DFT results

At the transition-state theory on rev-vdW-DF2//r2SCAN+rVV10 level, (cyclopentadienyl)tris(dimethylamido)hafnium adsorbed on a full inhibitor layer of benzotriazole (bound by benzotriazole + OH* → C6H4N3* + H2O; 4.2 per nm²) on amorphous HfO₂ with 6.7 OH/nm² (1.19 nm² cell) (remark: not checked against measurements; one patch of a glass that a learned potential made; with estimated vibrations) shows an Arrhenius activation energy for molecular desorption (250 °C) of 0.72 eV, a log10 of the molecular desorption rate constant in s⁻¹ at 150 °C of 10.6 and a log10 of the molecular desorption rate constant in s⁻¹ at 250 °C of 12.2.

At the transition-state theory on r2SCAN+rVV10 level, tricarbonyl(trimethylenemethane)ruthenium adsorbed on a full inhibitor layer of (dimethylamino)trimethylsilane (bound by SiMe3(NMe2) → SiMe3(NMe2)*; 0.9 per nm²) on a-Al₂O₃ (F coverage: 7.2 nm⁻²) (1.11 nm² cell) (remark: not checked against measurements; one patch of a glass that a learned potential made; the slab has a lower form; with estimated vibrations) shows an Arrhenius activation energy for molecular desorption (250 °C) of 0.79 eV, a log10 of the pre-exponential factor for molecular desorption in s⁻¹ at 250 °C of 17.6, a log10 of the molecular desorption rate constant in s⁻¹ at 150 °C of 8.1, a log10 of the molecular desorption rate constant in s⁻¹ at 250 °C of 9.9 and a log10 of the molecular desorption rate constant in s⁻¹ at 350 °C of 11.2.

According to transition-state theory on optB88-vdW//r2SCAN+rVV10, tricarbonyl(trimethylenemethane)ruthenium adsorbed on a full inhibitor layer of (tert-butyl)(dimethylamino)dimethylsilane (bound by SiMe2(tBu)(NMe2) → SiC8H20N* + ½ H2; 1.9 per nm²) on bare Ru(0001) (1.57 nm² cell) (remark: not checked against measurements; it binds more strongly between the inhibitors; with estimated vibrations) has an Arrhenius activation energy for molecular desorption (250 °C) of 0.67 eV, a log10 of the molecular desorption rate constant in s⁻¹ at 150 °C of 9.5, a log10 of the molecular desorption rate constant in s⁻¹ at 250 °C of 11.1 and a log10 of the molecular desorption rate constant in s⁻¹ at 350 °C of 12.1.

At the transition-state theory on rev-vdW-DF2//r2SCAN+rVV10 level, MoCl5 adsorbed on a full inhibitor layer of butylphosphonic acid (bound by BuPO3H2 + OH* → PC4H10O3* + H2O; 3.4 per nm²), less one molecule per cell, on native oxide of molybdenum, modeled as amorphous MoO₃ with 4.1 OH per nm² (1.46 nm² cell) (remark: not checked against measurements; one patch of a glass that a learned potential made; the reference layer relaxed to a lower form; with estimated vibrations) shows an Arrhenius activation energy for molecular desorption (400 °C) of 0.80 eV, a log10 of the molecular desorption rate constant in s⁻¹ at 250 °C of 9.7, a log10 of the molecular desorption rate constant in s⁻¹ at 400 °C of 11.4 and a log10 of the molecular desorption rate constant in s⁻¹ at 550 °C of 12.5.

According to transition-state theory on r2SCAN+rVV10, bis(hexafluoroacetylacetonato)copper adsorbed on methylated a-SiO₂ representing SiOCH, with surface densities of 2.8 nm⁻² for Si-CH₃ and 1.4 nm⁻² for OH (2.90 nm² cell) (remark: not checked against measurements; one patch of a glass that a learned potential made; the slab may have a lower form) has an Arrhenius activation energy for molecular desorption (250 °C) of 1.17 eV, a log10 of the pre-exponential factor for molecular desorption in s⁻¹ at 250 °C of 18.9, a log10 of the molecular desorption rate constant in s⁻¹ at 150 °C of 4.8, a log10 of the molecular desorption rate constant in s⁻¹ at 250 °C of 7.5, a log10 of the molecular desorption rate constant in s⁻¹ at 350 °C of 9.3 and a log10 of the molecular desorption rate constant in s⁻¹ at 450 °C of 10.6.

According to transition-state theory on optB88-vdW//r2SCAN+rVV10, MoOCl4 adsorbed on a full inhibitor layer of aniline (bound by aniline → C6H6N* + ½ H2; 2.7 per nm²) on clean (110) surface of tungsten (1.48 nm² cell) (remark: not checked against measurements; the inhibitors move aside, over an unknown barrier; with estimated vibrations) has an Arrhenius activation energy for molecular desorption (400 °C) of 2.90 eV, a log10 of the molecular desorption rate constant in s⁻¹ at 250 °C of -10.0, a log10 of the molecular desorption rate constant in s⁻¹ at 400 °C of -3.7 and a log10 of the molecular desorption rate constant in s⁻¹ at 550 °C of 0.2.

At the transition-state theory on r2SCAN+rVV10 level, MoCl5 adsorbed on a full inhibitor layer of iodoethane (bound by EtI → C2H5* + I*; 2.6 per nm²), less one molecule per cell, on bare Mo(110) (1.54 nm² cell) (remark: not checked against measurements; the inhibitors move aside, over an unknown barrier; with estimated vibrations) shows an Arrhenius activation energy for molecular desorption (400 °C) of 5.00 eV, a log10 of the pre-exponential factor for molecular desorption in s⁻¹ at 400 °C of 18.1, a log10 of the molecular desorption rate constant in s⁻¹ at 250 °C of -30.1, a log10 of the molecular desorption rate constant in s⁻¹ at 400 °C of -19.3 and a log10 of the molecular desorption rate constant in s⁻¹ at 550 °C of -12.5.

At the transition-state theory on r2SCAN+rVV10 level, tetrakis(ethylmethylamido)hafnium adsorbed on TiN(111), with a full layer of NH in the places of the next N (1.47 nm² cell) (remark: not checked against measurements) shows an Arrhenius activation energy for molecular desorption (250 °C) of 0.91 eV, a log10 of the pre-exponential factor for molecular desorption in s⁻¹ at 250 °C of 19.8, a log10 of the molecular desorption rate constant in s⁻¹ at 150 °C of 8.9, a log10 of the molecular desorption rate constant in s⁻¹ at 250 °C of 11.0 and a log10 of the molecular desorption rate constant in s⁻¹ at 350 °C of 12.4.

At the transition-state theory on optB88-vdW//r2SCAN+rVV10 level, tricarbonyl(trimethylenemethane)ruthenium adsorbed on Si₀.₅Ge₀.₅(100) with OH on each dimer's Si and H on its Ge, on alternate sides of the row (1.22 nm² cell) (remark: not checked against measurements; one random arrangement of the alloy) shows an Arrhenius activation energy for molecular desorption (250 °C) of 0.62 eV, a log10 of the molecular desorption rate constant in s⁻¹ at 150 °C of 10.1, a log10 of the molecular desorption rate constant in s⁻¹ at 250 °C of 11.6, a log10 of the molecular desorption rate constant in s⁻¹ at 350 °C of 12.5 and a log10 of the molecular desorption rate constant in s⁻¹ at 450 °C of 13.2.

At the transition-state theory on optB88-vdW//r2SCAN+rVV10 level, MoCl5 adsorbed on a full inhibitor layer of 3-hexyne (bound by hexyne → C6H9* + H*; 2.6 per nm²), less one molecule per cell, on bare C54-TiSi2(001) (1.57 nm² cell) (remark: not checked against measurements; the slab has a lower form; with estimated vibrations) shows an Arrhenius activation energy for molecular desorption (400 °C) of 5.73 eV, a log10 of the molecular desorption rate constant in s⁻¹ at 250 °C of -35.8, a log10 of the molecular desorption rate constant in s⁻¹ at 400 °C of -23.5 and a log10 of the molecular desorption rate constant in s⁻¹ at 550 °C of -15.7.

According to transition-state theory on optB88-vdW//r2SCAN+rVV10, HfCl4 adsorbed on a full inhibitor layer of aniline (bound by aniline → C6H6N* + ½ H2; 3.4 per nm²), less one molecule per cell, on bare WC(0001), ending in W (0.88 nm² cell) (remark: not checked against measurements; the layer has a lower form; with estimated vibrations) has an Arrhenius activation energy for molecular desorption (250 °C) of 1.61 eV, a log10 of the molecular desorption rate constant in s⁻¹ at 150 °C of -1.6, a log10 of the molecular desorption rate constant in s⁻¹ at 250 °C of 2.0 and a log10 of the molecular desorption rate constant in s⁻¹ at 350 °C of 4.5.

According to transition-state theory on rev-vdW-DF2//r2SCAN+rVV10, bis(cyclopentadienyl)ruthenium adsorbed on a-Si₃N₄ with 4.3 F/nm² and 4.3 NH/nm² (1.16 nm² cell) (remark: not checked against measurements; one patch of a glass that a learned potential made; the slab has a lower form) has an Arrhenius activation energy for molecular desorption (250 °C) of 0.47 eV, a log10 of the molecular desorption rate constant in s⁻¹ at 150 °C of 10.8, a log10 of the molecular desorption rate constant in s⁻¹ at 250 °C of 11.9, a log10 of the molecular desorption rate constant in s⁻¹ at 350 °C of 12.6 and a log10 of the molecular desorption rate constant in s⁻¹ at 450 °C of 13.1.

According to transition-state theory on r2SCAN+rVV10, MoCl5 adsorbed on a full inhibitor layer of butanethiol (bound by BuSH → C4H9S* + ½ H2; 5.9 per nm²) on clean (100) surface of copper (1.01 nm² cell) (remark: not checked against measurements; each molecule is taken to wait as the bound ion; the adsorbed precursor is ionized, so this holds only at about one per cell; with estimated vibrations) has an Arrhenius activation energy for molecular desorption (400 °C) of 1.29 eV, a log10 of the pre-exponential factor for molecular desorption in s⁻¹ at 400 °C of 16.8, a log10 of the molecular desorption rate constant in s⁻¹ at 250 °C of 4.4, a log10 of the molecular desorption rate constant in s⁻¹ at 400 °C of 7.2 and a log10 of the molecular desorption rate constant in s⁻¹ at 550 °C of 8.9.

According to transition-state theory on rev-vdW-DF2//r2SCAN+rVV10, HfCl4 adsorbed on a full inhibitor layer of (dimethylamino)trimethylsilane (bound by SiMe3(NMe2) → SiC5H14N* + ½ H2; 2.0 per nm²), less one molecule per cell, on clean (111) surface of rhodium (0.99 nm² cell) (remark: not checked against measurements; its electronic state is in doubt; r2SCAN+rVV10's magnetism here may be an artefact; with estimated vibrations) has an Arrhenius activation energy for molecular desorption (250 °C) of 1.97 eV, a log10 of the molecular desorption rate constant in s⁻¹ at 150 °C of -6.0, a log10 of the molecular desorption rate constant in s⁻¹ at 250 °C of -1.5 and a log10 of the molecular desorption rate constant in s⁻¹ at 350 °C of 1.5.

According to transition-state theory on optB88-vdW//r2SCAN+rVV10, trimethylaluminium adsorbed on disordered RuO2 layer on Ru(0001), with 3.8 OH per nm² (a model of ruthenium's native oxide) (1.57 nm² cell) (remark: not checked against measurements; a lower, reacted state exists; includes a change of the surface's moments; includes a rearrangement of the surface; its electronic state is in doubt; one patch of a glass that a learned potential made) has an Arrhenius activation energy for molecular desorption (250 °C) of 1.74 eV, a log10 of the molecular desorption rate constant in s⁻¹ at 150 °C of -0.9, a log10 of the molecular desorption rate constant in s⁻¹ at 250 °C of 3.1, a log10 of the molecular desorption rate constant in s⁻¹ at 350 °C of 5.8 and a log10 of the molecular desorption rate constant in s⁻¹ at 450 °C of 7.7.

According to transition-state theory on optB88-vdW//r2SCAN+rVV10, HfCl4 adsorbed on a full inhibitor layer of aniline (bound by aniline → C6H6N* + ½ H2; 3.9 per nm²), less one molecule per cell, on distorted cubic TaN(100), bare (1.54 nm² cell) (remark: not checked against measurements; its electronic state is in doubt; the ideal slab's distortion is peculiar to this cell; with estimated vibrations) has an Arrhenius activation energy for molecular desorption (250 °C) of 2.55 eV, a log10 of the molecular desorption rate constant in s⁻¹ at 150 °C of -12.4, a log10 of the molecular desorption rate constant in s⁻¹ at 250 °C of -6.5 and a log10 of the molecular desorption rate constant in s⁻¹ at 350 °C of -2.6.

According to transition-state theory on ωB97M-V//r2SCAN+rVV10, H2 adsorbed on a full inhibitor layer of acetic acid (bound by AcOH + OH* → C2H3O2* + H2O; 3.4 per nm²) on OH-terminated a-WO₃ (4.1 OH/nm²) as a model for tungsten native oxide (1.46 nm² cell) (remark: r2SCAN+rVV10 missed its lab check on layers' densities and losses; one patch of a glass that a learned potential made; the reference surface relaxed to a lower form) has an Arrhenius activation energy for molecular desorption (250 °C) of 0.04 eV, a log10 of the molecular desorption rate constant in s⁻¹ at 150 °C of 12.2, a log10 of the molecular desorption rate constant in s⁻¹ at 250 °C of 12.3, a log10 of the molecular desorption rate constant in s⁻¹ at 350 °C of 12.4 and a log10 of the molecular desorption rate constant in s⁻¹ at 450 °C of 12.4.

According to transition-state theory on optB88-vdW//r2SCAN+rVV10, bis(ethylcyclopentadienyl)ruthenium adsorbed on hydroxylated (0001) surface of hexagonal La₂O₃ with 10.0 OH groups per nm² (1.20 nm² cell) (remark: not checked against measurements; the slab has a lower form; the surface has many forms, and lower ones may exist) has an Arrhenius activation energy for molecular desorption (250 °C) of 0.98 eV, a log10 of the molecular desorption rate constant in s⁻¹ at 150 °C of 6.0, a log10 of the molecular desorption rate constant in s⁻¹ at 250 °C of 8.2, a log10 of the molecular desorption rate constant in s⁻¹ at 350 °C of 9.7 and a log10 of the molecular desorption rate constant in s⁻¹ at 450 °C of 10.8.

At the transition-state theory on r2SCAN+rVV10 level, tetrakis(dimethylamido)hafnium adsorbed on clean (111) surface of iridium (1.02 nm² cell) shows an Arrhenius activation energy for molecular desorption (250 °C) of 4.03 eV, a log10 of the pre-exponential factor for molecular desorption in s⁻¹ at 250 °C of 24.0, a log10 of the molecular desorption rate constant in s⁻¹ at 150 °C of -23.9, a log10 of the molecular desorption rate constant in s⁻¹ at 250 °C of -14.7, a log10 of the molecular desorption rate constant in s⁻¹ at 350 °C of -8.5 and a log10 of the molecular desorption rate constant in s⁻¹ at 450 °C of -4.1.